First-principles data

SiI4 adsorbed on amorphous SiO2 with 4.1 OH per nm², coverage 0.69 per nm², intact by HSE06-D3//r2SCAN+rVV10 (remark: the same calculation in r2SCAN+rVV10 missed its lab check; one small patch, and a learned potential made the glass; the surface is metastable, as it has a lower form) => E_ads (negative for stable adsorption) -1.15 eV
WF6 adsorbed on fluorinated α-Al2O3(0001), with 15.3 bridging F per nm², coverage 0.73 per nm², intact by RPA+rSE@PBEsol//r2SCAN+rVV10 (remark: not checked against measurements) => E_ads (negative for stable adsorption) -0.24 eV
ClF3 adsorbed on Si(100)-(2×1), with one F on each dimer atom, coverage 0.85 per nm², intact by r2SCAN+rVV10 (remark: not checked against measurements; at best metastable, as a reacted form is lower in r2SCAN+rVV10) => E_ads (negative for stable adsorption) -0.56 eV
atomic S adsorbed on hydroxylated monoclinic HfO2(-111), with 2.3 terminal OH and 2.3 bridging OH per nm², coverage 0.76 per nm² by ωB97M-V//r2SCAN+rVV10 (remark: not checked against measurements; a bond of the surface opens) => E_ads (negative for stable adsorption) -2.22 eV